* thermal ALD of HfSi onto the Si-terminated HfSi(210) substrate (b < c < a axis convention) with a HfBr4 → SiH4 → H2 cycle, doses: 10 Pa for 2 s then 100 Pa for 10 s then 100 Pa for 10 s, with 5 s purges: a mean-field microkinetic model on RPBE//rev-vdW-DF2 (worse than guessing on published processes) (remark: this model missed its lab check; no growth of HfSi; that may be false, as this functional puts deposition too far uphill) net Hf gain per ALD cycle at a substrate temperature of 400 °C 0.00 atoms/nm², net Si gain per ALD cycle at a substrate temperature of 400 °C 0.0093 atoms/nm²